Calculated properties

Q: What does PBEsol give for TaZrInGa [P4mm]?
A: The elastic Debye temperature θ_D is 288.1 K.

Q: What does PBEsol give for CrHfCN [I4̄m2] (1/1 superlattice)?
A: The elastic Debye temperature θ_D is 607.7 K.

Task: estimate the SevenNet-0 (machine-learned potential) result for WCr5 [Cmmm].
Answer: elastic Debye temperature θ_D 275.3 K

Task: estimate the SevenNet-0 (machine-learned potential) result for BaSrCu₆Si₂ (barium strontium copper silicide) [P4̄m2] (1/1 superlattice).
Answer: elastic Debye temperature θ_D 255.7 K

Task: estimate the SevenNet-0 (machine-learned potential) result for HfTi₂N (hafnium titanium nitride) [Cmc2₁].
Answer: elastic Debye temperature θ_D 271.2 K

Task: estimate the PBEsol result for intermetallic Hf₂TaNbCr₈ [P4̄m2] (1/1 superlattice).
Answer: elastic Debye temperature θ_D 398.4 K

Task: estimate the PET-MAD-S 1.6 (machine-learned potential) result for W₄BC [P2/c] (1/1 superlattice).
Answer: elastic Debye temperature θ_D 429.2 K

Task: estimate the PET-OMAD-S (machine-learned potential) result for Nb₆TeS [Pm3̄] (1/1 superlattice).
Answer: elastic Debye temperature θ_D 368.8 K

Q: What does Stillinger-Weber (force field) give for Cd₃Zn₃SeSTe₄ [Pm] (1/1 superlattice)?
A: The elastic Debye temperature θ_D is 231.0 K.

Task: estimate the PET-OMat-S (machine-learned potential) result for TiNbIr₂SiGe [P3m1] (1/1 superlattice).
Answer: elastic Debye temperature θ_D 377.3 K

Task: estimate the PBEsol result for intermetallic Hf₄Os₂Al₃In₃ [P3̄m1] (2/2 superlattice).
Answer: elastic Debye temperature θ_D 334.4 K

Task: estimate the PBEsol result for CsScO2 [R-3m].
Answer: elastic Debye temperature θ_D 426.7 K

Q: What does MACE-MPA-0 (machine-learned potential) give for intermetallic TaTiCo₆ [I4mm] (1/1 superlattice)?
A: The elastic Debye temperature θ_D is 414.7 K.

Q: What does LDA give for Mg₂TiVIr₂Zn₂ [Pmn2₁] (2/2 superlattice)?
A: The elastic Debye temperature θ_D is 318.1 K.

Task: estimate the PET-OMAD-S (machine-learned potential) result for intermetallic ZrIr₂Sn [Cmcm].
Answer: elastic Debye temperature θ_D 262.5 K